CsRbPdHgI6 (I-4m2); GGA-PBE; density 4.838 g/cm³; mean distance to the nearest neighbour 2.998 Å; lattice constant a 8.624 Å; lattice constant c 11.88 Å; mean distance from Cs to its 12 nearest neighbours 4.289 Å; mean distance from Rb to its 12 nearest neighbours 4.289 Å